Simulation summary

Q: What does DFT-r2SCAN give for Fᵢ migration in scandium trialuminide (Al₃Sc) in Pm3̄m (remark: not checked against measurements)?
A: The migration barrier for 3D diffusion without ZPE correction is 0.60 eV and the zero-point-corrected energy barrier to three-dimensional migration is 0.60 eV.

Task: estimate the DFT-r2SCAN result for C migration by the interstitial mechanism in CoAl in Pm-3m (remark: not checked against measurements; run without spin, though r2SCAN would give the crystal moments).
Answer: migration barrier for 3D diffusion without ZPE correction 0.69 eV and zero-point-corrected energy barrier to three-dimensional migration 0.66 eV

Task: estimate the RPBE on rescaled r2SCAN geometries result for Oᵢ migration in rhodium (Rh) in Fm3̄m (remark: the same calculation in r2SCAN missed its lab check on diffusivities).
Answer: migration barrier for 3D diffusion without ZPE correction 1.37 eV and 3D diffusion barrier with r2SCAN zero-point correction 1.33 eV

Q: What does DFT-r2SCAN give for H migration by the interstitial mechanism in TaN in P-6m2 (remark: not checked against measurements)?
A: The migration barrier for 3D diffusion without ZPE correction is 2.57 eV and the zero-point-corrected energy barrier to three-dimensional migration is 2.56 eV.

Task: estimate the r2SCAN+rVV10 on rescaled r2SCAN geometries result for Oᵢ migration in nickel monoaluminide (NiAl) in Pm3̄m (remark: not checked against measurements).
Answer: migration barrier for 3D diffusion without ZPE correction 0.05 eV and 3D diffusion barrier with r2SCAN zero-point correction 0.03 eV

Q: What does PBEsol on rescaled r2SCAN geometries give for Arᵢ migration in copper (Cu) in Fm3̄m (at rest Ar takes a site of Cu and pushes that atom out) (remark: not checked against measurements; the small cell strains the interstitial, raising its energy; the small cell strains the saddle, raising its energy; reaching this path from the most stable site may cost more)?
A: The migration barrier for 3D diffusion without ZPE correction is 0.29 eV and the 3D diffusion barrier with r2SCAN zero-point correction is 0.30 eV.